crystal; case; theory; remark; C 1s BE (vs. E_vac of the adsorbate-free surface, one-point calibration to experiment) [eV]
bare monoclinic-phase HfO2 (-111) substrate; "C atom (bonded to 3 H and N; one of 4 alike) of intact adsorbed Hf(NEtMe)4, coverage 0.76 per nm²"; r2SCAN ΔSCF on r2SCAN+rVV10 geometries; its lab check passed, but had no case like this; 290.09